Cd2 Se3 Zn1 [I-4m2], (100) surface, film 4.3 angstroms in thickness by TPSS => electron affinity 3.62 eV
Hf1 Mo1 O5 [Cm], (010) surface, film 7.7 angstroms in thickness by HSE06@PBE => electron affinity 4.31 eV
ordered Mg0.5Zn0.5O [R-3m], (11-20) surface, film 6.0 angstroms in thickness by PBE => electron affinity 3.87 eV
Cl1 P1 Rb4 [Pmn21], (100) surface, film 10.7 angstroms in thickness by PBEsol => electron affinity 1.91 eV
ordered Cd0.5Hg0.5S [Pmn21], (100) surface, film 6.2 angstroms in thickness by HSE06@PBE => electron affinity 4.02 eV
zinc-blende InP [F-43m], (110) surface, film 8.4 angstroms in thickness by HSEsol => electron affinity 3.81 eV; vs lab value: electron affinity = 4.38 eV (single crystal, (110) face, photoelectric threshold minus gap)
Mo1 S1 Se1 [P-3m1], two-dimensional (2D) nanosheet, 2 layers thick by LDA => electron affinity 4.85 eV
Nb1 O5 Ta1 [Pmn21], (100) surface, film 9.6 angstroms in thickness by HSE06 => electron affinity 3.78 eV
Ge1 N4 Si1 Sn1 [P21/m], (010) surface, film 4.7 angstroms in thickness by PBE+D3(BJ) => electron affinity 5.62 eV
B2 CsCl, (110) surface, film 23.0 angstroms in thickness by HSE06@PBE => electron affinity 0.74 eV
t-HfO2, (100) surface, film 9.0 angstroms in thickness by LDA => electron affinity 2.34 eV; vs lab value: HfO2 (phase not stated): electron affinity = 2.5 eV
ordered InTe0.5Se0.25S0.25 [Pm], two-dimensional (2D) nanosheet, number of layers: 1 by r2SCAN+SOC => electron affinity 4.12 eV
B1 C5 Li1 [Amm2], (010) surface, film 7.6 angstroms in thickness by PBEsol => electron affinity 4.74 eV
A-type Sc2O3, (11-20) surface, film 10.1 angstroms in thickness by r2SCAN => electron affinity 1.53 eV
Bi1 Ge1 Sc1 Te4, two-dimensional (2D) nanosheet by LDA (remark: doubtful) => electron affinity 5.10 eV
C [Fd-3m], (111) surface, 6.2 Å layer with hydrogen surface passivation by PBE => electron affinity 0.96 eV